DFT results

According to r2SCAN meta-GGA, Ag3Te (3 1 1) (Pm-3m, cubic) (7.7 Å slab) has a γ_surf of 0.20 J/m2. At the SevenNet-l3i5 (machine-learned potential) level, the neutral Sb_In defect in AlGa4In2Sb7 (Imm2, orthorhombic) (28-atom supercell, referenced to the pure elements) shows an E_f of 1.05 eV. According to DFT (PBEsol), FrRbK2Br2Cl2 (P2/m) has a static relative permittivity of 6.5. At the EAM (force field) level, Au9Ti (C2/m, monoclinic) (remark: without LO-TO splitting) shows a highest Γ-point phonon frequency of 192 cm^-1. At the DFT (PBEsol) level, CoMoRh2 (1 0 0) (I4/mmm, tetragonal) (7.5 Å slab) shows a net spin moment of 0.23 μB per atom. At the AM05 level, the (11-20) surface of YCuSe2 (P3m1) (8.1 Å film) shows a valence band maximum below the vacuum level of 4.61 eV. At the DFT (PBEsol) level, MgCd2STe2 (Cm) shows a ΔEf of -0.62 eV per atom. According to AM05, the Cr_Au defect in fluorite-type AuIn2 (substitution level 1/8) (remark: doubtful: it includes the strain energy of another functional's geometry) has a substitution energy E_sub of 2.14 eV. According to optB88-vdW, the P_S defect (site 2 of 4) in Hf2S2SeTe (P1, triclinic) (substitution level 1/8) has an average DOS within approximately ±0.4 eV of the Fermi level of 0.228 states/eV per atom. At the DFT (PBEsol) level, the Rh_Ag defect in chalcopyrite silver indium sulfide (I-42d, tetragonal) (dopant: Rh, 12.5%) (remark: doubtful: the moment doesn't fit the electron count, so bands are partly filled on this k-mesh) shows a cell spin magnetic moment of 1.111 μ_B and a highest spin magnetic moment among all atomic sites of 0.548 μ_B. According to r2SCAN meta-GGA, Ag3Gd3GeSi2 (P-62m, hexagonal) has an average DOS within approximately ±0.4 eV of the Fermi level of 0.192 states/eV per atom, a spin polarization near the Fermi level of 4.01 %, an isotropic shear modulus μ (Hill approximation) of 53.17 GPa, a VRH Young's modulus of 133.0 GPa, a C11 of 145.5 GPa and a C12 of 47.17 GPa. At the HSE06 hybrid DFT level, the (110) surface of MgZr2Rh (P4mm) (6.8 Å film) shows a WF of 3.83 eV.